With GGA-PBEsol, we obtain for Au4PdSr (No. 187) an electronic density of states near the Fermi level (within about 0.2 eV) of 0.264 states/eV per atom, a G_Hill of 44.55 GPa, an E_VRH of 118.8 GPa, a c11 of 170.2 GPa, a c12 of 83.49 GPa and a c13 of 87.45 GPa. With LDA, we obtain for TiV3 (No. 123) an electronic density of states near the Fermi level (within about 0.2 eV) of 1.886 states/eV per atom and an average vF of 3.228 10⁵ m/s. Calculations on Mo6TaTi (No. 38) with GGA-PBEsol yield an electronic density of states near the Fermi level (within about 0.2 eV) of 0.523 states/eV per atom, a G_Hill of 96.76 GPa, an E_VRH of 257.1 GPa, an isotropic Poisson ratio (VRH) of 0.329, a vL (polycrystal) of 5.938 km/s and a polycrystalline transverse sound velocity of 2.999 km/s. With r2SCAN+SOC, we obtain for Hf2Mo (No. 139) (on the lattice of Ti2Mo) an electronic density of states near the Fermi level (within about 0.2 eV) of 1.247 states/eV per atom. Calculations on MoTi2Zn3 (No. 123) with HSE yield an electronic density of states near the Fermi level (within about 0.2 eV) of 0.536 states/eV per atom. Calculations on Sn5SSe2Te2 (R3m) (on the lattice of Ge5SSe2Te2) with HSE yield an electronic density of states near the Fermi level (within about 0.2 eV) of 0.109 states/eV per atom. Calculations on AlHf4InNb4 (No. 65) with r²SCAN yield an electronic density of states near the Fermi level (within about 0.2 eV) of 0.874 states/eV per atom. Calculations on ScZr3 (No. 123) (on the lattice of YZr3) with HSE yield an electronic density of states near the Fermi level (within about 0.2 eV) of 0.952 states/eV per atom and an average vF of 2.711 10⁵ m/s.